HfW2O8 in P-3m1, start: r²SCAN, carriers: holes by G0W0 from r2SCAN, with spin-orbit coupling where it matters, averaged at 300 K, over all directions → mean hole mass by G0W0 4.29 mₑ
PbNb2O6 in P-31m by G0W0 from r2SCAN, with spin-orbit coupling where it matters, averaged at 300 K, over all directions → mean hole mass by G0W0 0.62 mₑ
Ca3Ge2MgO14Te2 in C2/m, start: r²SCAN, carriers: holes by G0W0 from r2SCAN, with spin-orbit coupling where it matters, averaged at 300 K, over all directions → mean hole mass by G0W0 1.67 mₑ
SiC in P63, start: r²SCAN, carriers: holes by G0W0 from r2SCAN, with spin-orbit coupling where it matters, averaged at 300 K, over all directions → mean hole mass by G0W0 0.65 mₑ [expt.: SiC (α, P63mc): hole mass = 1 m_e (weighted average)]
ordered Mg0.5Zn0.5As in Pca21, start: r²SCAN, carriers: holes by G0W0 from r2SCAN, with spin-orbit coupling where it matters, averaged at 300 K, over all directions → mean hole mass by G0W0 0.33 mₑ
Ga3AlSb2As2 in P-4m2, start: r²SCAN, carriers: holes by G0W0 from r2SCAN, with spin-orbit coupling where it matters, averaged at 300 K, over all directions → mean hole mass by G0W0 0.24 mₑ
Ga2LiSbTe2 in I-4m2, start: r²SCAN, carriers: holes by G0W0 from r2SCAN, with spin-orbit coupling where it matters, averaged at 300 K, over all directions → mean hole mass by G0W0 0.42 mₑ
ClRhS in P63mc, start: r²SCAN, carriers: holes by G0W0 from r2SCAN, with spin-orbit coupling where it matters, averaged at 300 K, over all directions → mean hole mass by G0W0 1.97 mₑ
HfGe3O8 in C2/m, start: r²SCAN, carriers: holes by G0W0 from r2SCAN, with spin-orbit coupling where it matters, averaged at 300 K, over all directions → mean hole mass by G0W0 1.75 mₑ